DFT results

CsTlO2 (R3m, no. 160) by SOGGA → hole conductivity effective mass (directional harmonic mean) 1.548 m_0
ScAgCuIn (F-43m), +1% biaxial strain in the (001) plane by PBEsol → cell volume per atom 17.4 Å³/atom
CsBrF2 (R-3m, no. 166) by vdW-DF-cx → formation energy -2.12 eV/atom
Fe2SiGe (P4/mmm, no. 123) by PBEsol+DMFT → maximum dynamically screened moment of a d shell in the paramagnetic state 0.120 Bohr magnetons, largest unscreened (instantaneous) d-shell local moment 1.613 Bohr magnetons, quasiparticle mass enhancement 1.322
PtAl4Ge (P4/mmm) by HSE12s → computed VBM–CBM gap 0.00 eV
MoW3S12 (P4) by HSE06+D3 → highest Gamma-point phonon wavenumber of the calculated cell 587.5 cm⁻¹
Al2TaAsO8 (Cmmm, no. 65) by HISS → computed minimum direct band gap 4.100 eV, hole conductivity effective mass (directional harmonic mean) 1.496 m_0, shear modulus (VRH average) 155.8 GPa, VRH Young's modulus 389.1 GPa, isotropic Poisson ratio (VRH) 0.248, vL (polycrystal) 8.517 km s⁻¹
GeS (germanium monosulfide) (P3m1, no. 156), -1% equibiaxial strain in (0001) by PBEsol on HSE06 bands+SOC (remark: doubtful) → electron mobility μ⊥ (perpendicular to the strained plane, T = 300 K) 74.73 cm2/V·s
Ti3SSe3Te2 (P3m1, no. 156) by rVV10 (remark: without LO-TO splitting) → highest Γ-point phonon frequency 316 cm⁻¹
Ga2AlP2As (P3m1), +1.2% biaxial strain in the (0001) plane by GFN1-xTB (tight binding) → cell volume per atom 22.7 Å³/atom
stannite copper zinc germanium sulfide (I-42m, no. 121), biaxially strained by -1.5% in the (001) plane, cell otherwise fixed by CHGNet 0.3.0 (machine-learned potential) (remark: without LO-TO splitting) → highest Γ-point phonon frequency 276 cm⁻¹
ZnPdAu6 (I4/mmm, no. 139), with the lattice vectors of CdPdAu6 by HSE06 (remark: doubtful) → density of states within about 0.2 eV of the Fermi energy 0.285 states/eV per atom
Al4PAs2Sb (R3m, no. 160), external pressure of 3 GPa by r2SCAN → length of lattice vector a 4.011 angstrom, lattice parameter c 39.45 angstrom, mass per unit volume 3.720 g/cc, avg. NN distance rNN 2.421 angstrom, min. As–1NN distance 2.423 angstrom, longest As bond length in the first coordination shell 2.447 angstrom
Cs2S2O5 (P1, no. 1) by LDA (remark: doubtful) → hole conductivity effective mass (directional harmonic mean) 6.364 m_0
In2GeSTe2 (P3m1, no. 156) by HSE06 → elastic stiffness coefficient c33 28.65 GPa, elastic stiffness coefficient c44 17.58 GPa, isotropic Poisson ratio (VRH) 0.293, vL (polycrystal) 3.014 km s⁻¹, vt (polycrystal) 1.631 km s⁻¹, Debye temperature from elastic constants 179.5 K
AlW4 (I4/m, no. 87) by PET-MAD-S 1.6 (machine-learned potential) → formation energy 0.00 eV/atom